crystal & case & method & remark & result \\
\hline
gas-phase ligand-exchange reaction CrO2Cl2 + AlH(CH3)2 → CrH(O)2Cl + Al(CH3)2Cl & - & r2SCAN-D4 on a saddle from the learned potential OrbMol-v2 & not checked against measurements; DFT didn't confirm this saddle & zero-point-exclusive TS energy relative to the reactants at infinite separation (S = 0 path, elementary step 2 of 2) -97.6 kJ mol⁻¹ \\
gas-phase reaction MoOCl4 + Si(OH)3(Si(OH)3) → MoO(Si(OH)3)Cl3 + SiCl(OH)3 & second reactant: a molecular model of an oxygen vacancy, which is an Si-Si bond; surface modeled: silica & PW6B95-D3(BJ) on a saddle from the learned potential OrbMol-v2 & not checked against measurements; DFT didn't confirm this saddle & saddle-point electronic energy on the singlet PES relative to the reactant asymptote 85.9 kJ mol⁻¹ \\
gas-phase ligand-exchange reaction MoOF4 + Zn(C2H5)2 → MoO(C2H5)F3 + Zn(C2H5)F & - & PBE0-D3(BJ) on a saddle from the learned potential OrbMol-v2 & not checked against measurements; DFT didn't confirm this saddle & saddle-point electronic energy on the singlet PES relative to the reactant asymptote 6.5 kJ mol⁻¹ \\
gas-phase oxidative addition NbHCp2 + CH3OH → NbH2(CH3O)Cp2 & - & ωB97M-V on a saddle from the learned potential OrbMol-v2 & not checked against measurements; DFT didn't confirm this saddle & relative electronic energy of the TS, triplet path, referenced to infinitely separated reactants 222.4 kJ mol⁻¹ \\
gas-phase protolysis MoHCp(CO)3 + CH3OH → Mo(CH3O)Cp(CO)3 + H2 & - & r2SCAN-D4 on a saddle from the learned potential OrbMol-v2 & not checked against measurements; DFT didn't confirm this saddle & saddle-point electronic energy on the singlet PES relative to the reactant asymptote 203.4 kJ mol⁻¹ \\
the gas-phase oxidative addition Pt(CH3)2(CO) + Cl2 → Pt(CH3)2Cl2(CO) & - & ωB97M-V on a saddle from the learned potential OrbMol-v2 & not checked against measurements; DFT didn't confirm this saddle & saddle-point electronic energy on the singlet PES relative to the reactant asymptote 22.4 kJ mol⁻¹ \\
the gas-phase insertion CrO2Cl2 + SiCl2 → CrO2(SiCl3)Cl & - & PBE0-D3(BJ) on a saddle from the learned potential OrbMol-v2 & not checked against measurements; DFT didn't confirm this saddle & saddle-point electronic energy on the singlet PES relative to the reactant asymptote -14.7 kJ mol⁻¹ \\
gas-phase protolysis Ir(cod)Cp + HCl → Ir(cod)Cl + CpH & cod: 1,5-cyclooctadiene & r2SCAN-D4 on a saddle from the learned potential OrbMol-v2 & not checked against measurements; DFT didn't confirm this saddle & saddle-point electronic energy on the singlet PES relative to the reactant asymptote 58.5 kJ mol⁻¹ \\